We ran r2SCAN+rVV10 shifted to the HSE06 gap on Br6 Ca1 Ga2 [R3] and found that its RI (long-wavelength limit) is 1.90, its optical dielectric constant is 3.62, its refractive index at 589 nm is 1.96, its long-wavelength refractive-index anisotropy is 0.040, its birefringence at 589 nm is 0.029 and its Abbe number is 22.
We ran r2SCAN shifted to the HSE06 gap + spin-orbit coupling on Bi3 Nb1 O7 [P-1] and found that its RI (long-wavelength limit) is 2.44, its optical dielectric constant is 5.96, its refractive index at 589 nm is 2.57, its long-wavelength refractive-index anisotropy is 0.048, its birefringence at 589 nm is 0.056 and its Abbe number is 14.
When Li3Sm2YTe6 [C2/m] is calculated with r2SCAN+rVV10 shifted to the HSE06 gap, the RI (long-wavelength limit) is 2.78, the optical dielectric constant is 7.71, the refractive index at 589 nm is 3.19, the long-wavelength refractive-index anisotropy is 0.122, the birefringence at 589 nm is 0.242 and the optical absorption edge at 1 μm⁻¹ (direct transitions only) is 2.72 eV.
When Au1 F9 Li2 Rb3 [P-3m1] is calculated with r2SCAN shifted to the HSE06 gap, the RI (long-wavelength limit) is 1.62, the optical dielectric constant is 2.61, the refractive index at 589 nm is 1.79, the long-wavelength refractive-index anisotropy is 0.027, the birefringence at 589 nm is 0.316 and the optical absorption edge at 1 μm⁻¹ (direct transitions only) is 2.09 eV.
When Cs2 H3 Rb1 [P-3m1] is calculated with r2SCAN+rVV10 shifted to the HSE06 gap, the RI (long-wavelength limit) is 1.68, the optical dielectric constant is 2.83, the refractive index at 589 nm is 1.74, the long-wavelength refractive-index anisotropy is 0.002, the birefringence at 589 nm is 0.002 and the Abbe number is 15.
We ran r2SCAN+rVV10 shifted to the HSE06 gap on Al2 Te4 Zn1 [I-4] and found that its RI (long-wavelength limit) is 2.72, its optical dielectric constant is 7.37, its refractive index at 589 nm is 2.97, its long-wavelength refractive-index anisotropy is 0.003, its birefringence at 589 nm is 0.014 and its optical absorption edge at 1 μm⁻¹ (direct transitions only) is 2.63 eV.
We ran r2SCAN+U shifted to the HSE06 gap on Br6 Ce1 Mg1 Na1 [P-31c] and found that its RI (long-wavelength limit) is 1.69, its optical dielectric constant is 2.85, its refractive index at 589 nm is 1.71, its long-wavelength refractive-index anisotropy is 0.028, its birefringence at 589 nm is 0.030 and its Abbe number is 49.
When Ca1 Cl6 Cr1 Tl1 [P-31c] is calculated with r2SCAN+U+rVV10 shifted to the HSE06 gap, the RI (long-wavelength limit) is 1.85, the optical dielectric constant is 3.41, the refractive index at 589 nm is 1.91, the long-wavelength refractive-index anisotropy is 0.006, the birefringence at 589 nm is 0.011 and the Abbe number is 17.